Computed values

purple plague (AuAl2), Mo substitutional on Au, Mo doping level: 25% by DFT-LDA -> near-Fermi-level density of states (DOS, window half-width ≈ 0.4 eV) 0.438 states/eV per atom